Simulation summary

Calculations on Si$_{5}$Ge$_{3}$Sn$_{2}$ in #160 (biaxial ε$_{∥}$ = +1.5%, (0001) plane) with GFN1-xTB (tight binding) yield a volume per atom of 24.8 Å³/atom.

With r2SCANh, we obtain for Pb$_{2}$HfTiO$_{6}$ in #99 (biaxial ε$_{∥}$ = +1.6%, (110) plane) a calculated minimum vertical band gap of 3.921 eV.

With PET-OMat-S (machine-learned potential), we obtain for BaSrBi in #44 (biaxial ε$_{∥}$ = -3.6%, (100) plane) a volume per atom of 41.4 Å³/atom.

Calculations on K3Ta2NbO9 in P4/mmm (+2% biaxial strain in the (110) plane) with GGA-PBEsol yield an a-axis lattice constant of 4.002 angstrom, a unit cell dimension c of 12.20 angstrom, a calculated density of 6.088 g/cc, a nearest-neighbor distance averaged over all atoms of 2.163 angstrom, a shortest O nearest-neighbour distance of 2.001 angstrom and a longest O–neighbour distance in the first coordination sphere of 2.036 angstrom.